Computed values

compound	space group	system	functional	remark	result	experiment
tetragonal Rb2HgC4N4	I4_1/amd	neutral oxygen interstitial defect, 44 atoms per supercell	DFT-HSE06	doubtful: differences from other cells or methods may come from unequal k-meshes, smearings or other settings	largest atomic spin magnetic moment 1.872 Bohr magnetons	-
monoclinic gallium(II) sulfide	C2/m	-	rVV10	-	computed min. direct gap 1.329 eV	GaS (P63/mmc): smallest direct gap = 2.83 eV (single crystal, 298 K, E0 reflection peak at zone centre, possibly excitonic, same for both polarizations)